Li3Sc3Ag3Al2Ga (Imm2, No. 44) / r2SCAN-L / mean atomic volume 16.7 Å³/atom
Al3N2Sb (P3m1, No. 156) / r²SCAN (remark: without LO-TO splitting) / highest optical phonon frequency at Γ 756 1/cm
zinc indium selenide (ZnIn2Se4) (P-42m, No. 111), -1% biaxial strain parallel to (001) / PET-OMat-S (machine-learned potential) / min. optical phonon freq. at Γ (imag. as negative) 53.64 1/cm
LaCoIrGe2 (I-4m2, No. 119) / r2SCAN-L / ΔHf -0.67 eV/atom
hexagonal trilithium phosphide, at 12 GPa / r²SCAN / lattice constant a 3.969 Å / length of lattice vector c 6.998 Å / crystal density 1.802 g/cm³ / shortest P–X distance (X in the first shell) 2.292 Å / longest P–X distance (X = first-shell neighbor) 2.560 Å / relative change in volume ΔV/V0 -17.73 % [observed: Li3P (Na3As type, P63/mmc) at ambient pressure: a = 4.26, c = 7.58 Å, density = 1.43 g/cm³ (298 K)]
wurtzite cadmium(II) oxide / vdW-DF3-opt2 / min. optical phonon freq. at Γ (imag. as negative) 52.73 1/cm
HfTaIr2 (Pm, No. 6) / HSE / ΔHf -0.90 eV/atom
ordered In0.5Al0.5P (P-4m2, No. 115) / GGA-PBEsol / min. optical phonon freq. at Γ (imag. as negative) 58.94 1/cm
PtNiAl2 (Fm-3m, No. 225) / optB86b-vdW / average DOS within approximately ±0.2 eV of the Fermi level 0.389 states/eV per atom / average vF 7.980 10⁵ m/s / direction-averaged Drude plasma frequency 7.250 eV / directionally averaged resistivity–mean free path product 8.010 10⁻¹⁶ Ω m²
Pt5S3Se5Te2 (P3m1, No. 156), -1% biaxial strain parallel to (0001) / rVV10 / mean atomic volume 21.9 Å³/atom
ordered CdSe0.5Te0.5 (Pmc21, No. 26) / GGA-PBEsol (remark: without LO-TO splitting) / highest optical phonon frequency at Γ 182 1/cm
Mg2BeO3 (Cc, No. 9) / HSE / mean atomic volume 9.9 Å³/atom
NbTiMo2 (Imm2, No. 44) / HSE12s / theoretical band-gap energy 0.00 eV
ordered Sn0.3Si0.7 (I-4m2, No. 119), -1.5% biaxial strain parallel to (001) / r2SCAN+rVV10 / mean atomic volume 23.4 Å³/atom
gallium(III) phosphide (GaP) / HSE / theoretical band-gap energy 2.28 eV [observed: band gap = 2.24 eV (sphalerite, 298 K)]
MgSc2Ir (P4/mmm, No. 123), at the lattice parameters of MgSc2Ni / GGA-PBEsol / ρλ along the c-axis 23.56 10⁻¹⁶ Ω m²